Calculated properties

rhombohedral In3Ga2AsSb4 [R3m]; HISS+SOC (remark: doubtful: the gap is so narrow that the bands may be inverted); directional harmonic mean hole mass ⟨1/mh*⟩⁻¹: 0.057 m0
tetragonal cadmium scandium zirconium oxide CdSc2ZrO [P4/mmm], on the lattice of MgSc2ZrO; HISS; electronic density of states near the Fermi level (within about 0.2 eV): 0.541 states/eV per atom
orthorhombic CdHg3SeTe3 [Amm2]; r²SCAN (remark: without LO-TO splitting); highest Γ-point phonon frequency: 155 cm-1
rhombohedral strontium thorium bromide SrThBr6 [R-3], on the lattice of SrThCl6; HSE06; theoretical lowest direct band-gap energy E_dir: 5.482 eV
Sr2AlNbO6 [Fm-3m], +2% biaxial strain in the (001) plane; HSE06; theoretical electronic band gap: 4.5 eV
Ruddlesden-Popper Ba2ZrO4, +2.25% shear strain between [110] and [001]; r²SCAN; total energy per atom referenced to zero strain: 1.221 meV/atom; shear stress component: 1.022 GPa
tetragonal cesium lithium oxide CsLiO [P4/nmm]; LDA; lowest q = 0 optical phonon frequency ν_opt (minus sign if imaginary): 47.64 cm-1
CCl2F2 [Fdd2], at 6 GPa; HSE06+D3(BJ); volume per atom: 15 Å3/atom
rhombohedral beryllium cadmium zinc telluride BeCd2Zn5Te8 [R3m]; PBEsol; Debye temperature from elastic wave velocities: 210.1 K
rhombohedral magnesium cadmium zinc sulfide MgCd2ZnS4 [R3m]; r²SCAN; formation energy per atom: -1.1 eV/atom
tetragonal yttrium iridium phosphide YIrP2 [I-4m2]; HSE06; formation energy per atom: -1.1 eV/atom
RbK2LaBr6 [R3]; PBEsol; lowest q = 0 optical phonon frequency ν_opt (minus sign if imaginary): 34.42 cm-1; mean electronic dielectric constant ε∞: 2.728; isotropically averaged refractive index n(λ → ∞): 1.652; extraordinary minus ordinary refractive index: -0.002